{"formula": "trigonal Sn7Sc6Cl32", "sg": "P-3", "xc": "HSE", "calculated band gap [eV]": 3.39}
{"formula": "triclinic Ta48Ge15Sb", "sg": "P1", "xc": "r²SCAN", "shear modulus [GPa]": 72, "Young's modulus [GPa]": 195}
{"formula": "orthorhombic IrCu6O8", "sg": "Immm", "case": "(100) facet", "xc": "r²SCAN", "surface energy [J/m2]": 1.16}
{"formula": "rhombohedral Cu31TlO48", "sg": "R3", "xc": "r²SCAN+U", "energy of formation [eV/atom]": -0.48}
{"formula": "tetragonal Ta2TiSb", "sg": "P4/nmm", "xc": "r²SCAN", "energy of formation [eV/atom]": -0.16}
{"formula": "rhombohedral Bi2NiMgY", "sg": "R3m", "case": "(01-18) facet, NM calculation", "xc": "r²SCAN+rVV10", "surface energy [J/m2]": 0.94}
{"formula": "triclinic W2NiLa6O13Cl5", "sg": "P-1", "xc": "r²SCAN+rVV10", "energy of formation [eV/atom]": -3.10}
{"formula": "FrPaS3", "sg": "Pm-3m", "case": "elements: metals", "xc": "r²SCAN+rVV10", "energy of the cheapest swap of two unlike atoms [eV]": 4.54}
{"formula": "tetragonal Ir2ScSi2", "sg": "I4/mmm", "case": "(103) facet", "xc": "r²SCAN", "work function [eV]": 4.65}
{"formula": "Ba3O2(O2)", "sg": "P4/nmm", "xc": "r²SCAN, of the electrons alone, at long wavelengths", "birefringence": 0.078, "refractive index": 1.940}
{"formula": "orthorhombic FeMnNaO4", "sg": "Pmmn", "xc": "r²SCAN", "shear modulus [GPa]": 44, "Young's modulus [GPa]": 114}
{"formula": "monoclinic ordered Sr0.5Ca0.5ZnO2", "sg": "P21/m", "xc": "HSE", "calculated band gap [eV]": 3.90}
{"formula": "hexagonal WCaN2", "sg": "P63/mmc", "case": "(0001) facet", "xc": "r²SCAN", "remark": "may be polar", "surface energy [J/m2]": 3.84}
{"formula": "Au2CrAl", "sg": "I4/mmm", "case": "(100) surface, slab: large", "xc": "r²SCAN", "adsorption energy of H by r2SCAN [eV]": -0.07, "adsorption energy of CO by r2SCAN [eV]": -1.12, "adsorption energy of H less that of CO by r2SCAN [eV]": 1.06}
{"formula": "tetragonal CoCu2La2Sr2O10", "sg": "I4/mmm", "xc": "r²SCAN", "volume [Å³/atom]": 12.0}
{"formula": "Ag16PbCd8Ge7S32", "sg": "P1", "xc": "r²SCANh", "energy of formation [eV/atom]": -0.46}